Simulation summary

InAl<sub>2</sub>BN<sub>4</sub> in P-42m, neutral missing aluminum atom, 64-atom cell, from the pure elements / r2SCAN+D4 / formation energy E<sub>f</sub>: 7.34 eV
RbPS<sub>3</sub> in Immm, neutral missing phosphorus atom, 40-atom cell, from the pure elements / PET-OMat-S (machine-learned potential) / formation energy E<sub>f</sub>: 1.88 eV
Zn<sub>7</sub>S<sub>5</sub>SeTe in R3m, neutral selenium on the sulfur site (site 1 of 5), 42-atom cell, from the pure elements / PET-OMat-S (machine-learned potential) / formation energy E<sub>f</sub>: 0.18 eV
In<sub>4</sub>GaAl<sub>2</sub>As<sub>7</sub> in R3m, neutral aluminum on the indium site (site 4 of 4), 42-atom cell, from the pure elements / r2SCAN+D4 / formation energy E<sub>f</sub>: -0.58 eV